## Si3B3O9N [P-6c2]
r²SCAN, static, by perturbation theory results
static SHG d_max (parallel polarizations): 0.99 pm/V
static Kurtz–Perry effective NLO coefficient d_KP: 0.68 pm/V

## Si2O7B2 [C2]
r²SCAN, static, by perturbation theory results
static SHG d_max (parallel polarizations): 0.96 pm/V
static Kurtz–Perry effective NLO coefficient d_KP: 0.66 pm/V

## Ti3Cs4SiB4O16 [I-42m]
r²SCAN, static, by perturbation theory results
static SHG d_max (parallel polarizations): 4.95 pm/V
static Kurtz–Perry effective NLO coefficient d_KP: 3.62 pm/V

## BPO3 [R3]
r²SCAN, static, by perturbation theory results
static SHG d_max (parallel polarizations): 1.32 pm/V
static Kurtz–Perry effective NLO coefficient d_KP: 0.92 pm/V